Calculated properties

Within PBEsol ΔSCF on r2SCAN+rVV10 geometries, an N atom (bonded to 2 C and Ta; one of 5 alike) of intact adsorbed Ta(NMe2)5 on hydroxyl-covered monoclinic HfO₂(-111) with OH densities of 2.3 nm⁻² (terminal) and 2.3 nm⁻² (bridging) (coverage = 0.76/nm2) (remark: not checked against measurements; at best metastable, as a reacted form is lower) is found to have a ΔBE(N 1s) referenced to N with 2 C neighbors and one Ta neighbor in gaseous Ta(NMe2)5, 5-atom average of -0.74 eV.
An N atom (bonded to 1 H at 1.01 Å and 2 Si at 1.68 to 1.72 Å; 1.5 Å from the defect's centre; 4.8 Å into the amorphous Si3N4 from the interface at the Ga face (0001) of GaN) at an N vacancy (charge +3; 3.7 Å into the amorphous Si3N4 from the interface at the Ga face (0001) of GaN) in a stack of Si3N4 on the polar faces of GaN was studied in HSE06 ΔSCF (remark: atoms' shifts narrowly missed their lab check; one small model of the interface; includes a wider rearrangement of the stack; a bond of the stack has broken; a lower structure may be missing), where its N 1s chemical shift relative to the same atom in the absence of the defect equals 1.71 eV.
Within PBEsol ΔSCF on r2SCAN+rVV10 geometries, an N atom (bonded to 2 C and Si, and to Pt of the surface) of intact adsorbed SiMe3(NMe2) on bare Pt(111) (coverage 0.94 per nm²) (remark: not checked against measurements) is found to have a core-level N 1s binding-energy shift (relative to N bonded to 2 C and Si in gaseous SiMe3(NMe2), after adding the adsorbate-free surface's work function) of 0.96 eV.
An N atom (bonded to 2 C and Hf; one of 2 alike) of intact adsorbed Hf(NEtMe)4 on Mo(110), with half a layer of O in threefold hollows (2×1) (coverage 0.55 per nm²) was studied in RPBE ΔSCF on r2SCAN+rVV10 geometries (remark: not checked against measurements; at best metastable, as a reacted form is lower), where its core-level N 1s binding-energy shift (relative to N bonded to 2 C and Hf in gaseous Hf(NEtMe)4, after adding the adsorbate-free surface's work function) equals -0.44 eV.
An N atom (in a molecule with no bond to the surface; bonded to 2 C and Si; accepting an H bond from O) of intact adsorbed SiH3(NMe2) on α-cristobalite SiO2(101) with 4.9 single silanols per nm² (coverage 0.61 per nm²) was studied in PBEsol ΔSCF on r2SCAN+rVV10 geometries (remark: not checked against measurements), where its core-level N 1s binding-energy shift (relative to N bonded to 2 C and Si in gaseous SiH3(NMe2)) equals 0.41 eV.
Within r2SCAN ΔSCF on r2SCAN+rVV10 geometries, an N atom (bonded to 2 C, and to Ga of the surface) of intact adsorbed pyridine on clean β-Ga₂O₃(010) surface (coverage = 0.73/nm2) (remark: not checked against measurements; the surface is metastable, as it has a lower form; less sure, as electrons probably drifted into a level that the hole pulls down) is found to have a CLS of N 1s relative to N bonded to 2 C in pyridine vapour of 1.66 eV and a final-state (screening) part of the N 1s shift (relative to N bonded to 2 C in gaseous pyridine) of -1.58 eV.
An N atom (bonded to 1 H at 1.01 Å and 3 Ga at 1.95 to 1.97 Å; bonded to the added H; 1.2 Å into the GaN from the interface at the Ga face (0001) of GaN) at interstitial H (charge +1; 2.2 Å into the GaN from the interface at the Ga face (0001) of GaN) in a stack of Al₂O₃ layer on the (0001) surface of GaN was studied in r2SCAN ΔSCF on HSE06 geometries (remark: atoms' shifts narrowly missed their lab check; one small model of the interface; the glass has partly ordered), where its N 1s chemical shift relative to the same atom in the absence of the defect equals 1.29 eV.